First-principles data

Crystal  Space group  System  Theory  Mean outward relaxation of the nearest neighbours around the defect [Å]  Maximum change in position of a host atom [Å]
WMoS₃Se  P3m1  neutral sulfur-site vacancy (site 2 of 6), 36 atoms per supercell  PBE+D3(BJ)  -0.049  0.050
L10 FePt  P4/mmm  neutral Fe-on-Pt antisite, 32-atom cell  PBEsol  -0.030  0.045
Cu₂InAlO₄  P3̄m1  neutral indium-site vacancy, 32 atoms per supercell  PBEsol  0.087  0.203
In2GaP3  P3m1  neutral P vacancy (next to 1 Ga and 3 In), under +0.5% of biaxial strain in the (0001) plane ({111} on the underlying cubic axes), 24-atom cell  PBEsol  -0.153  0.277
NiCu₂Zn  P4/mmm  neutral copper-site vacancy, -1.6% biaxial strain in the (001) plane, 32-atom supercell  PBEsol  -0.032  0.069
Li₂TaNbO₆  R3  neutral tantalum-site vacancy, 40 atoms per supercell  PBE  0.312  0.684
Mg₆As₂BiSb  Fmm2  neutral magnesium-site vacancy (10-fold site), 30 atoms per supercell  PBE  -0.044  0.486
Ta3NbC4  I4/mmm  neutral Ta vacancy (site 2 of 2), 32-atom cell  r2SCAN  0.034  0.094